According to r2SCAN meta-GGA, Fe14CoSi [Cmmm] has a shear modulus of elasticity of 75.6 GPa, an elastic modulus of 199 GPa, a ν of 0.31, a D_calc of 7.78 g/cm^3, an incompressibility K of 177 GPa and a universal elastic anisotropy index of 1.6.
At the r2SCAN+U level, NaMn3V4O12 [C2/m] shows an imaginary part of the interband dielectric function at 3 eV of 2.5 and an imaginary part of the interband dielectric function at 5 eV of 5.9.
According to r2SCAN meta-GGA, LaBiO3 [R-3] has a C11 of 127 GPa, a C12 of 81.9 GPa, a C13 of 20.7 GPa, a C33 of 56.8 GPa, a C44 of 30.1 GPa and a C14 of -10.4 GPa.
At the r2SCAN meta-GGA level, Fe2Ni7 [P-31m] shows a volume of 10.8 Å³ per atom.
At the r2SCAN+rVV10 level, Pd3PtIn2Te6 [P-3m1] shows a bare intraband plasma frequency ħω_p of 3.32 eV, a smallest principal value of unscreened ħω_p of 2.99 eV, a lowest plasmon energy of 16.37 eV, a negative of the ratio of the real to the imaginary part of the permittivity at 633 nm of 0.34, a percentage of solar radiation absorbed by an opaque slab of 37 % and a luminous transmittance of a 10 nm thick film of 20 %.
At the r2SCAN+rVV10 level, PdNpCl6 [C2/m] shows an energy separation to the next valence band of the same spin of 0.06 eV.
According to r2SCAN meta-GGA, Cs3NaPb2F9 [P-3m1] has a ΔHf of -2.71 eV atom⁻¹.
At the r2SCAN meta-GGA level, the 99Ru Mössbauer effect in Sc6Ru5Rh [Immm] shows a site-averaged isomer shift δIS (rel. to Ru metal) of -0.13 mm/s.